Calculated properties

[r²SCAN] Sc8N7 (Fm-3m): ρ(300 K) for 8 nm × 8 nm wire from r2SCAN = 54.6 uOhm cm
[r²SCAN] rhombohedral Ni4Be3Si2 (R-3m, rhombohedral): ρ(300 K) for 8 nm × 8 nm wire from r2SCAN = 20.7 uOhm cm
[r²SCAN] rhombohedral Ti4GeB4N (R3m, rhombohedral): ρ(300 K) for 8 nm × 8 nm wire from r2SCAN = 33.9 uOhm cm
[r²SCAN] rhombohedral ScZr2B4C (R-3m, rhombohedral): ρ(300 K) for 8 nm × 8 nm wire from r2SCAN = 27.8 uOhm cm
[r²SCAN] HoCo3B2 (P6/mmm): ρ(300 K) for 8 nm × 8 nm wire from r2SCAN = 9.2 uOhm cm
[r²SCAN] monoclinic V6C5 (C2/m, monoclinic): ρ(300 K) for 8 nm × 8 nm wire from r2SCAN = 38.6 uOhm cm
[r²SCAN] trigonal Hf3O (P-31m, trigonal): ρ(300 K) for 8 nm × 8 nm wire from r2SCAN = 35.6 uOhm cm
[r²SCAN] orthorhombic TiVC2 (Pmmn, orthorhombic): ρ(300 K) for 8 nm × 8 nm wire from r2SCAN = 39.5 uOhm cm
[r²SCAN] rhombohedral FeRu3Si4 (R-3m, rhombohedral): ρ(300 K) for 8 nm × 8 nm wire from r2SCAN = 27.7 uOhm cm
[r²SCAN] rhombohedral Ag3Au2In (R32, rhombohedral): ρ(300 K) for 8 nm × 8 nm wire from r2SCAN = 20.3 uOhm cm
[r²SCAN] Li2Ni9Ga6Ge2 (R-3m): ρ(300 K) for 8 nm × 8 nm wire from r2SCAN = 12.2 uOhm cm
[r²SCAN] tetragonal HfAl2Ge (I4/mmm, tetragonal): ρ(300 K) for 8 nm × 8 nm wire from r2SCAN = 28.3 uOhm cm